First-principles data

Mg2CdHgSe4 (I-4) by MACE-MPA-0 (machine-learned potential) → Voigt–Reuss–Hill shear modulus 15.32 GPa, E_Hill 40.86 GPa, max. Γ phonon freq. (computed cell) 253.6 1/cm, mixing energy relative to MgHgSe2 and MgCdSe2 in the I-42d structure 0.259 meV/atom, polycrystalline Poisson's ratio ν (Hill average) 0.334, polycrystalline longitudinal elastic wave velocity vl 3.546 km s⁻¹
AlRuY (No. 187) by PET-OMAD-S (machine-learned potential) → Voigt–Reuss–Hill shear modulus 36.92 GPa, E_Hill 99.13 GPa, stiffness matrix element C11 181.2 GPa, stiffness matrix element C12 121.2 GPa, stiffness matrix element C13 72.40 GPa, stiffness matrix element C33 110.8 GPa
Mo7V (No. 123) by r2SCAN → volume 15 Å³/atom
BiKF4 (No. 123) by HSE06 → heat of formation -2.6 eV atom⁻¹
wurtzite-kesterite SnZnAg2S4, +1.5% biaxial strain in the (001) plane, other dimensions held by PET-MAD-S 1.6 (machine-learned potential) (remark: without LO-TO splitting) → ω_max(Γ) 324 1/cm
Mo3Ti (No. 225) by r2SCAN → volume 16 Å³/atom
InCuTiZr (No. 99) by PBEsol → resistivity ρ at 300 K 48 uOhm cm
Ga3BN3As (No. 156) by r2SCAN → volume 12 Å³/atom
Na2LiRhH6 (P-3m1) by PET-MAD-S 1.6 (machine-learned potential) → min. optical phonon freq. at Γ (imag. as negative) 130.9 1/cm
Ir2LaB2N (No. 139), +1.6% uniaxial strain along [001] by LDA → mean density of states in a window of roughly ±0.2 eV centred on EF 0.205 states/eV per atom, strain energy 2.427 meV/atom, axial stress under uniaxial loading (tensile positive) 4.011 GPa
VMoTi2N4 (No. 156) by MACE-MPA-0 (machine-learned potential) → Voigt–Reuss–Hill shear modulus 166.9 GPa, E_Hill 432.4 GPa, stiffness matrix element C11 589.7 GPa, stiffness matrix element C12 218.6 GPa, stiffness matrix element C13 218.4 GPa, stiffness matrix element C33 692.0 GPa
Pd2PtZr (No. 123) by HSEsol+SOC → theoretical electronic band gap 0.0 eV